| Compound | Symmetry | System | Method | Remark | Result |
|---|---|---|---|---|---|
| NbCoPb | F-43m | - | MACE-MPA-0 (machine-learned potential) | - | atomic volume 18.8 Å³/atom |
| TaZrN2 | P-6m2 | - | r2SCAN+rVV10 | - | electronic density of states near the Fermi level (within about 0.4 eV) 0.358 states/eV per atom |
| GeBiSbTe4 | R3m | atomically thin sheet, 1 layer | LDA | - | formation enthalpy -0.08 eV/atom |
| MgTe (magnesium telluride) | Cmc21 | Bi atom occupying a Te lattice site (Bi_{Te}), under +1.5% of biaxial strain in the (10-10) plane, 1 in 16 | vdW-DF-cx | - | total spin magnetic moment of the cell 1 Bohr magnetons; maximum local spin moment 0.541 Bohr magnetons |
| Ga5AlN6 | P31m | (10-10) facet, 9.6 Å film | PBE | - | γ_surf 1.65 J/m2 |
| ZnMg3Si4O12 | C2 | - | PBEsol | doubtful: the cell and its end members may not have kept one structure | ΔE_mix vs. C2/c MgSiO3 and C2/c ZnSiO3 -0.845 meV per atom |
| 2H-cadmium iodide | - | atomically thin sheet, 1 layer | PBEsol+D3(BJ) | - | formation enthalpy -0.89 eV/atom |
| Hf3Ge2 | P4/mbm | Mo substituting for Hf (6-fold site), 1 in 18 | LDA | - | electronic density of states near the Fermi level (within about 0.4 eV) 0.601 states/eV per atom |